## Ag1 As1 F4 [Pmn2₁]
DFT (PBEsol) results
remark: without LO-TO splitting
highest Γ-point phonon frequency: 549 1/cm

## Fe2 La1 Si1 [P6₃/mmc]
DFT (PBEsol) results
remark: without LO-TO splitting
highest Γ-point phonon frequency: 424 1/cm

## Ge4 Si7 Sn1 [Cm]
GFN1-xTB (tight binding) results
remark: without LO-TO splitting
highest Γ-point phonon frequency: 449 1/cm

## Cu1 Zn7 [Fmmm]
HSE12 results
remark: without LO-TO splitting
highest Γ-point phonon frequency: 200 1/cm